DFT results

With BLYP, we obtain for gillespite I (BaFeO10Si4) a Fe spin moment of 3.33 Bohr magnetons.
Measurements on FeLaO3 (Pnma) find an ordered moment of 4.4 μB (orthorhombic perovskite, for Fe, neutron diffraction). Calculations on lanthanum orthoferrite (FeLaO3) with BLYP yield a Fe spin moment of 3.57 Bohr magnetons.